Calculated properties

According to DFT (PBE), BST50 (BaSrTi2O6) (space group Fm-3m, #225) (remark: doubtful: it includes the strain energy of another functional's geometry) has a ΔH_mix relative to SrTiO3 (I4/mcm) and BaTiO3 (I4/mcm) of 6.403 meV atom⁻¹.